Simulation summary

r2SCAN predicts that Fe (space group Pmmm, No. 47) (remark: with most of the surface rearranged) has a weighted surface energy of the Wulff shape of 2.10 J/m2, a flatness of the Wulff construction of 1.17, an elongation of the Wulff shape of 1.06 and a formation energy E_f of 5 nm NPs of 0.276 eV per atom. Experiment gives Fe (bcc, Im-3m) a mean surface energy of 2.1 J/m².
r2SCAN gives Ba4Y3F17 (space group R-3) a ΔEf of -4.37 eV per atom.
r²SCAN+D4 gives O5 V2 (space group C2/m, No. 12) a mass density of 3.20 g/cm3 and an E_compound − E_competing phases of 46 meV atom⁻¹. Experiment gives O5 V2 (Pmmn) a density of 3.32 g/cm³ (293 K).
r2SCAN predicts that Ga1 Ge2 Sb1 Ti2 (space group Cmcm, No. 63) has an atomic volume of 17.4 Å3/atom.